Computed values

We ran r2SCAN on a (001)-oriented surface of Ta2Mn (I4/mmm, no. 139) (9.7 Å film) and found that its density of states within about 0.2 eV of the Fermi energy is 0.917 states/eV per atom.